Computed values

BeLiP in P4/nmm, (100) facet, 9.0 Å thin film by DFT-r2SCAN (remark: doubtful: it includes the strain energy of another functional's geometry) -> surface energy σ 0.8 J/m2
In₅N₄As in Imm2 by DFT-r2SCAN (remark: doubtful: it includes the strain energy of another functional's geometry) -> heat of formation 0.0 eV atom⁻¹
ZnPbTe₂ in P6₃mc, 2D sheet, 3 layers thick by PET-OMat-S+D3(BJ) (machine-learned potential) -> cleavage energy 0.3 J/m2
Mg₂TeSe in R3̄m by DFT-PBEsol -> me* 0.24 m₀
TiZr₃Hf₂N₆ in P3m1 by DFT-PBEsol -> lattice parameter a 3.170 Å, cell parameter along the c axis 15.53 Å
TiZr₂HfO₈ in Pm, neutral Zr-site vacancy (site 2 of 2), 24-atom simulation cell by DFT-PBEsol (remark: doubtful: the moment doesn't fit the electron count, so bands are partly filled on this k-mesh) -> net μ_spin per cell 1.349 μ_B, largest single-site spin moment (m_max) 0.314 μ_B
orthorhombic PbCsBr₃, (010) facet, 6.8 Å thin film by DFT-PBEsol -> surface energy σ 0.2 J/m2
ZnGaAlO₄ in R3m, N at the O position (next to 3 Ga), 25% N doping by DFT-PBE -> net μ_spin per cell 1 μ_B, largest single-site spin moment (m_max) 0.503 μ_B
Sn₂CdAu, (101̄0)-oriented slab, slab thickness of about 12 Å, indexed in the ordered cell, Sn atoms nearest the surface replaced with Ge by DFT-PBE -> work function φ 4.2 eV
SnAg₃ in Pmmn, (100) facet, 9.6 Å thin film by DFT-PBE -> surface energy σ 0.6 J/m2
Ir₇Sc₄Si₆ in Im3̄m, Hf at the Sc position, substitution level 1/8 by PET-OMat-S (machine-learned potential) -> substitution energy E_sub 0.1 eV
WGeSi in Amm2 by DFT-PBEsol -> lattice parameter a 3.253 Å, b lattice parameter 6.516 Å, cell parameter along the c axis 16.00 Å
ScGe₂SbS₅ in P3m1, 2D sheet, 1 ML by revTPSS (remark: doubtful) -> valence band maximum below the vacuum level 5.2 eV
CdPbTe₂ in Pmn2₁, (100) facet, 9.1 Å thin film by DFT-PBE -> CBM depth below vacuum 4.2 eV
Zn2TiO4 in P4122, Al substituting for Zn (4-fold site), 1 in 8 by DFT-PBE (remark: doubtful) -> substitution energy E_sub -2.4 eV
NiCoSi₄ in R3̄m by WC -> near-Fermi-level density of states (DOS, window half-width ≈ 0.2 eV) 0.179 states/eV per atom